Simulation summary

Crystal & Space group & Case & Theory & Work function φ [eV] \\
\hline
Mn3Ga2Al2 & C2/m & (31-1) surface & r²SCAN & 4.44 \\
Fe3GaAl2 & Pmmm & (001) surface & r²SCAN & 4.43 \\
tetragonal AlFe5Si4 & P4/mmm & (110) face, no spin & r²SCAN & 4.89 \\
La2Ni7 & R-3m & (0001) surface & r²SCAN & 2.73 \\